Computed values

| compound | symmetry | system | experiment | functional | remark | result |
|---|---|---|---|---|---|---|
| Cu6BiSbSe8 | Amm2, No. 38 | - | - | PET-OMAD-S (machine-learned potential) | - | volume 22.5 Å³ per atom |
| Mg2NiO3 (magnesium nickel oxide) | P-3m1, No. 164 | - | - | PBEsol+SOC | - | highest spin magnetic moment among all atomic sites 1.526 μ_B; largest absolute orbital contribution to an atom's magnetic moment 0.136 μ_B |
| scandium(III) telluride(010) slab | C2/m, No. 12 | film thickness 18.2 Å | - | MS1 | - | CBM depth below vacuum 4.33 eV |
| melilite-type Sr2CuSi2O7 | - | substitutional nitrogen impurity at the oxygen site (site 1 of 3), 7.14% N-doped | - | TASK | - | net spin magnetisation per cell 2.99 μ_B; highest spin magnetic moment among all atomic sites 0.730 μ_B |
| Zr-Ir-Pd-Al compound Zr3Ir2PdAl3 | P-62m, No. 189 | (10-10)-oriented surface, film thickness 12.3 Å | - | PBEsol | - | calculated bandgap energy 0.00 eV |
| Ga4B4P5TeSb2 | P1, No. 1 | well-separated dopants | - | HSE06 | doubtful | calculated maximum gap around the Fermi energy 0.961 eV |
| Hf4AuGeN2 | P-6m2, No. 187 | - | - | r²SCAN | - | volume 15.5 Å³ per atom |
| Sn4Si3Ge5 | Cm, No. 8 | substitutional gallium impurity at the tin site (site 2 of 4), 12.5% Ga-doped | - | r²SCAN | - | DOS within ~0.4 eV of E_F 0.122 states/eV per atom |
| Fe6CSi2 | P-62m | In substituting for Si, 1 in 6 | - | r²SCAN | - | DOS within ~0.4 eV of E_F 0.449 states/eV per atom; spin polarization near the Fermi level -54.82 %; net spin magnetisation per cell 39.49 μ_B; highest spin magnetic moment among all atomic sites 2.525 μ_B |
| Fe-Co-Ni compound Fe3Co2Ni | P4mm, No. 99 | (110)-oriented surface, film thickness 6.9 Å | - | r²SCAN | - | magnetic moment 2.15 μ_B/atom |
| ordered Mg0.5Zn0.5Se0.5Te0.5 | R3m, No. 160 | substitutional antimony impurity at the selenium site, 1 in every 7 substituted | - | r²SCAN | - | net spin magnetisation per cell 1 μ_B; highest spin magnetic moment among all atomic sites 0.293 μ_B |
| VAu3 | Pmmn | Nb substituting for V, 1 in 8 | - | r²SCAN | - | DOS within ~0.4 eV of E_F 0.622 states/eV per atom; spin polarization near the Fermi level 10.38 %; net spin magnetisation per cell 2.321 μ_B; highest spin magnetic moment among all atomic sites 2.374 μ_B |
| ordered InGaSe2.5Te0.5 | P1, No. 1 | neutral interstitial indium, cell size N_atoms = 30 | - | rVV10 | - | calculated E_gap (HOMO-LUMO) 0.000 eV |
| In5AlN3As3 | Cm, No. 8 | substitutional silicon impurity at the arsenic site (site 2 of 3), 1 in every 9 substituted | - | PBEsol | - | DOS within ~0.4 eV of E_F 0.100 states/eV per atom |
| ZrNiSi (zirconium nickel silicide) | Imm2, No. 44 | (100)-oriented surface, film thickness 7.8 Å | - | PBEsol | - | calculated bandgap energy 0.00 eV |
| Y4AlSiNO8 | P21/c, No. 14 | substitutional carbon impurity at the nitrogen site, 1 in every 4 substituted | - | mBJ | - | net spin magnetisation per cell 1 μ_B; highest spin magnetic moment among all atomic sites 0.370 μ_B |
| Ir8Pt | I4/mmm | (100) surface, 16.3 Å film | - | r²SCAN | - | work function φ 4.93 eV |
| Nb-Al-W compound NbAl2W12 | I4/m, No. 87 | - | - | HISS | - | DOS within ~0.4 eV of E_F 0.312 states/eV per atom; enthalpy of mixing ΔH_mix from the I4/m end members AlW4 and NbW4 10.75 meV atom⁻¹ |
| NiAs-type barium oxide(11-20) slab | - | film thickness 11.2 Å | BaO (Fm-3m): electron affinity = 1 eV (single crystal, approximate value, optical) | r2SCAN+rVV10 | - | CBM depth below vacuum 0.70 eV |
| Zr6AlN (zirconium aluminum nitride) | R-3, No. 148 | (11-20)-oriented surface, film thickness 12.6 Å | - | N12 | - | work function φ 3.28 eV |
| Au-Bi compound AuBi | - | (001) thin film, ca. 12 Å thick, outermost gold exchanged for silver | - | r²SCAN | - | DOS within ~0.2 eV of E_F 0.403 states/eV per atom |
| KBaHgSb (potassium barium mercury antimonide) | F-43m, No. 216 | (110)-oriented surface, film thickness 11.6 Å | - | HSE06 | - | ⟨d_NN⟩ 3.505 angstrom; film thickness (nucleus to nucleus) 9.472 angstrom; smallest interatomic separation 3.407 angstrom |
| Sr4Au5Ge3 | Cm | Zn substituting for Au (site 4 of 5), 1 in 15 | - | PBEsol | - | substitutional energy 0.47 eV |
| marcasite-type ruthenium dinitride | - | substitutional fluorine impurity at the nitrogen site, 1 in every 16 substituted | - | r²SCAN | - | DOS within ~0.4 eV of E_F 0.364 states/eV per atom |